With RPBE, we obtain for the (041) surface plane of BaRhSn4 [Cmcm] a γ_surf of 0.4 J/m².
Calculations on the (201) surface plane of perovskite YVO3 [Pnma] with r2SCAN meta-GGA (remark: may be polar) yield a γ_surf of 1.6 J/m².
Calculations on the (130) surface of Hf2Ni7 [C2/m] (no spin) with r2SCAN meta-GGA yield a γ_surf of 2.4 J/m².
With r2SCAN meta-GGA, we obtain for the (100) surface plane of CsAlO2 [Fd-3m] a γ_surf of 1.2 J/m².
With r2SCAN meta-GGA, we obtain for the (21-30) surface plane of LuInO3 [P63cm] a γ_surf of 1.1 J/m².
With r2SCAN meta-GGA, we obtain for the (11-22) surface plane of YAlTeO6 [P312] a γ_surf of 1.5 J/m².
Calculations on the (201) surface plane of ScRuB2 [Pnma] with r2SCAN meta-GGA yield a γ_surf of 2.5 J/m².
With r2SCAN meta-GGA, we obtain for the (010) surface plane of K2NaInSb2 [Cmce] a γ_surf of 0.1 J/m².
With r2SCAN meta-GGA, we obtain for the (10-11) surface of Y3Tl [P63/mmc] a γ_surf of 1.0 J/m².
Calculations on the (111) surface plane of NbIrSi [Pnma] with r2SCAN meta-GGA yield a γ_surf of 2.6 J/m².
Calculations on the (110) surface of Ba2ZrS4 [I4/mmm] with r2SCAN+rVV10 yield a γ_surf of 0.6 J/m².
With r2SCAN+rVV10, we obtain for the (010) surface plane of BaLaCuTe3 [Cmcm] a γ_surf of 0.6 J/m².
With r2SCAN meta-GGA, we obtain for the (111) surface plane of Ta4Ni2N [Fd-3m] (treated as non-magnetic) a γ_surf of 2.8 J/m².
Calculations on the (11-1) surface plane of NaSbBr4 [P2/c] with r2SCAN+rVV10 yield a γ_surf of 0.2 J/m².
Calculations on the (10-13) surface plane of LaCu5Sn [P63/mmc] with r2SCAN meta-GGA yield a γ_surf of 1.3 J/m².
With r2SCAN meta-GGA, we obtain for the (001) surface of Sc4GeSe3 [I4/mmm] a γ_surf of 0.7 J/m².